We ran r²SCAN on hexagonal KHf₈B₁₈ [P6/mmm] and found that its theoretical band gap is 0.00 eV.
We ran r2SCAN+rVV10 on triclinic ordered LiIn₀.₅Ga₀.₅SiTeSe₃ [P1] and found that its theoretical band gap is 2.22 eV.
We ran an optimally tuned hybrid on monoclinic Li₄Ca₃Si₂N₆ [C2/m] and found that its theoretical band gap is 4.38 eV.
We ran HSE06 on triclinic Mg₄S₅Cl₆ [P-1] and found that its theoretical band gap is 3.74 eV.